Simulation summary

We ran the Bethe-Salpeter equation for an X-ray absorption spectrum (on r²SCAN's bands) on Cl (chlorine) (space group Cmce) and found that its Cl K-edge XANES first-peak cross section (BSE) is 0.47 Mb.
When TmBi2O4Cl (space group P4/mmm) is calculated with the Bethe-Salpeter equation for an X-ray absorption spectrum (on r²SCAN's bands), the Cl K-edge XANES first-peak cross section (BSE) is 0.23 Mb.
When Li$_5$PSe$_4$Cl$_2$ (space group Cm) is calculated with the Bethe-Salpeter equation for an X-ray absorption spectrum (on r²SCAN's bands), the Cl K-edge XANES first-peak cross section (BSE) is 0.22 Mb.
We ran the Bethe-Salpeter equation for an X-ray absorption spectrum (on r²SCAN's bands) on ZnInCl3 (space group P1) (remark: at one of Cl's 6 sites) and found that its Cl K-edge XANES first-peak cross section (BSE) is 0.23 Mb.